Simulation summary

Calculations on ZrCrAs2 [#164] with r2SCAN yield a shear modulus of 70 GPa and a Young's modulus of 173 GPa.